Computed values

α-Al2O3 [R-3c], Bi on Al's site, net spin 0 μB at charge +2 and 1 μB at charge +1 / r²SCAN (remark: such energies were too low in their lab check) / vertical emission energy for radiative electron capture at charge state +2: 4.04 eV / vertical absorption energy for exciting an electron from the defect at charge +1 to the conduction band: 6.68 eV / vertical emission energy for recombination of a valence band hole with the defect in charge state +1: 0.47 eV / Franck-Condon photoionization energy for hole release from charge +2: 3.11 eV
cuprite (Cu2O), H_i, total magnetic moment 1 μB for q = 0 and 0 μB for q = -1, metastable configuration at q = -1 / HISS (remark: such values missed their lab check) / vertical emission energy for radiative electron capture at charge state 0: 0.67 eV / vertical absorption energy for exciting an electron from the defect at charge -1 to the conduction band: 1.09 eV / vertical emission energy for recombination of a valence band hole with the defect in charge state -1: 1.77 eV / Franck-Condon photoionization energy for hole release from charge 0: 2.19 eV
4H-SiC, (V_Si + Ge_Si) complex, Si(h)–Si(h) pair, M = 3 μB (q = -1), M = 2 μB (q = -2), metastable at q = -2 / DD-r²SCAN (remark: the spin is unsure; the pair isn't bound at some charges; such values missed their lab check) / vertical emission energy for radiative electron capture at charge state -1: 0.46 eV / vertical absorption energy for exciting an electron from the defect at charge -2 to the conduction band: 1.22 eV / vertical emission energy for recombination of a valence band hole with the defect in charge state -2: 2.29 eV / Franck-Condon photoionization energy for hole release from charge -1: 3.04 eV
rhombohedral LaAlO3, V_La, spin magnetic moments of 3 and 2 μB in charge states 0 and -1, respectively / HSE (remark: the spin is unsure; such energies were too low in their lab check) / vertical emission energy for radiative electron capture at charge state 0: 3.74 eV / Franck-Condon photoionization energy for hole release from charge 0: 1.72 eV
alpha-quartz SiO2 [P3221], (F_O + C_O) complex, total magnetic moment 1 μB for q = +2 and 0 μB for q = +1, metastable configuration at q = +1 / HISS (remark: one charge is never the lowest (negative U); a lower electronic state was found; the pair isn't bound at some charges; such values missed their lab check) / vertical emission energy for radiative electron capture at charge state +2: 3.12 eV / vertical absorption energy for exciting an electron from the defect at charge +1 to the conduction band: 7.99 eV / vertical emission energy for recombination of a valence band hole with the defect in charge state +1: 0.98 eV / Franck-Condon photoionization energy for hole release from charge +2: 5.85 eV
GaAs, (H_i + Ga_As) complex, spin magnetic moments of 0 and 1 μB in charge states +1 and 0, respectively / r²SCAN (remark: the spin is unsure; such energies were too low in their lab check) / vertical emission energy for radiative electron capture at charge state +1: 0.85 eV / Franck-Condon photoionization energy for hole release from charge +1: 0.10 eV
monoclinic Ga2O3, (H_i + C_O) complex, 3-coordinate O site, mean O–Ga bond length 1.91 Å, spin-only moments 1 μB (charge +2) and 0 μB (charge +1), charge +1 in a higher-lying local minimum / r²SCAN (remark: it has rearranged away from the named sites; one charge is never the lowest (negative U); such energies were too low in their lab check) / vertical emission energy for radiative electron capture at charge state +2: 0.10 eV
rutile (TiO2), V_Ti, spin magnetic moments of 1 and 0 μB in charge states -3 and -4, respectively / HISS (remark: one charge is never the lowest (negative U); depends on the cell's size; such values missed their lab check) / vertical emission energy for radiative electron capture at charge state -3: 1.44 eV
monoclinic HfO2 [P21/c], Ti on Hf's site next to interstitial N, net spin 1 μB at charge +2 and 0 μB at charge +1 / HSE (remark: a lower electronic state was found; such energies were too low in their lab check) / vertical emission energy for radiative electron capture at charge state +2: 1.52 eV / vertical absorption energy for exciting an electron from the defect at charge +1 to the conduction band: 5.61 eV
monoclinic InGaZnO4 [P2/m], (F_i + Si_Ga) complex, cation-ordered cell, M = 1 μB at charge +1, M = 0 μB at charge 0, metastable structure in charge state 0 / r²SCAN (remark: the same atoms are lower as another defect; one charge would lose its carrier to a band; such energies were too low in their lab check) / vertical emission energy for radiative electron capture at charge state +1: 0.51 eV / Franck-Condon photoionization energy for hole release from charge +1: 1.28 eV
Si, (Se_Si + Ga_Si) complex, spin magnetic moments of 0 and 1 μB in charge states +1 and 0, respectively / HSE (remark: such energies were too low in their lab check) / vertical emission energy for radiative electron capture at charge state +1: 0.14 eV / vertical absorption energy for exciting an electron from the defect at charge 0 to the conduction band: 0.22 eV / vertical emission energy for recombination of a valence band hole with the defect in charge state 0: 0.92 eV / Franck-Condon photoionization energy for hole release from charge +1: 1.00 eV
HfZrO4 [Pc], O_i, spin magnetic moments of 1 and 0 μB in charge states -1 and -2, respectively / HISS (remark: one charge is never the lowest (negative U); such values missed their lab check) / vertical emission energy for radiative electron capture at charge state -1: 2.24 eV / vertical absorption energy for exciting an electron from the defect at charge -2 to the conduction band: 5.94 eV